Computed values

PBEsol run on Zr3N4 (R-3m, No. 166), (11-20) facet, 6.8 Å film finished: electron affinity = 2.55 eV
HSE06 run on epsilon-In2S3, (11-20) facet, 9.9 Å film finished: electron affinity = 5.33 eV
HSE06 run on TlAsS2 (P-1), sheet, 2 layers finished: electron affinity = 3.33 eV
PBEsol+D3 run on SrMg2O3 (Immm, No. 71), (010) facet, 4.1 Å film finished: electron affinity = 1.17 eV
r2SCAN run on Rb2O, (10-10) film, about 14 Å thick, with K for the outermost Rb finished: electron affinity = 1.35 eV
N12 run on Sc2Se3 (Fddd, No. 70), (001) facet, 5.7 Å film finished: electron affinity = 3.76 eV
r2SCAN run on BaRu2O8 (C2/m, No. 12), (110) facet, 9.4 Å film finished: electron affinity = 5.95 eV
PBEsol run on Ca5S4Se (C2/m, No. 12), (010) facet, 4.0 Å film finished: electron affinity = 2.11 eV
PBEsol+D3(BJ) run on LaAuS2 (C2/m, No. 12), (010) facet, 4.6 Å film finished: electron affinity = 3.19 eV
optPBE-vdW run on Cd2Hg3STe4 (Cm, No. 8), (010) facet, 4.5 Å film finished: electron affinity = 3.98 eV
PBEsol run on CsSrCl3 (P4/mbm), (100) surface, 3.9 Å film finished: electron affinity = 2.08 eV
TASK run on InBiTe2 (R3m, No. 160), (11-20) facet, 11.0 Å film finished: electron affinity = 3.31 eV
TASK run on GeP (P-3m1, No. 164), sheet, 1 layer finished: electron affinity = 4.15 eV
PBEsol run on orthorhombic perovskite YGaO3, (001) facet, 7.9 Å film finished: electron affinity = 3.38 eV
LDA run on Cu2ZnSnSeTe3 (Cm, No. 8), (010) facet, 12.7 Å film finished: electron affinity = 4.47 eV
MGGAC run on Cs2PtF4Cl2 (I4/mmm, No. 139), (100) facet, 3.5 Å film finished: electron affinity = 3.90 eV
r2SCAN run on Hg2ZnS3 (Cmc21, No. 36), (100) facet, 18.1 Å film finished: electron affinity = 4.80 eV
MVS run on CsTlO2 (R-3m, No. 166), (11-20) facet, 5.3 Å film finished: electron affinity = 1.82 eV
r2SCAN run on KAuI4 (P21/c, No. 14), (001) facet, 13.5 Å film finished: electron affinity = 5.00 eV
PBEsol run on CoSb2O3Br2, sheet finished: electron affinity = 4.38 eV
r2SCAN run on stishovite (SiO2) (P42/mnm), (100) surface, 6.3 Å film finished: electron affinity = 3.64 eV [experiment: SiO2 (amorphous): electron affinity = 0.9 eV (298 K)]
r2SCAN run on BiBO3 (P21/c, No. 14), (001) facet, 7.9 Å film finished: electron affinity = 2.21 eV
LDA run on ZrSnSe4 (Imm2, No. 44), sheet, 1 layer (remark: doubtful) finished: electron affinity = 5.19 eV
LDA run on Li2PdBr6 (P-31m, No. 162), sheet, 4 layers finished: electron affinity = 5.89 eV